Simulation summary

Crystal & System & Method & Remark & NQCC C_Q for ¹⁷O [MHz] \\
\hline
amorphous gallium-zinc oxide (1:5 Ga:Zn) & O atom (bonded to 2 Ga and 1 Zn; 3.32 Å from the defect) at an O vacancy with one H 2.5 Å away (charge -1; as H on metal; the missing O was bonded to 1 Ga and 3 Zn; the metals nearest to the vacant site are Ga at 1.6 Å, Zn at 1.6 Å, Zn at 1.7 Å, Zn at 2.5 Å and Ga at 3.2 Å) & LAK on r²SCAN geometries & such values missed their lab check; a learned potential made the glass; metals trap two of the electrons, and in HSE06 such forms are almost never as stable as charge +1 & 4.52 \\
a-InGaZnO (In:Ga:Zn = 1:4:1) & O atom (bonded to 3 Ga; 2.76 Å from the defect) at an O vacancy holding one H (charge -1; as H on metal; the missing O was bonded to 1 In, 1 Ga and 1 Zn; nearest metals Ga at 1.7 Å, In at 2.0 Å, Zn at 2.2 Å, Ga at 3.2 Å and Ga at 3.7 Å) & HSE06 on r²SCAN geometries & such values missed their lab check; a learned potential made the glass; metals trap two of the electrons, and in HSE06 such forms are almost never as stable as charge +1 & 6.27 \\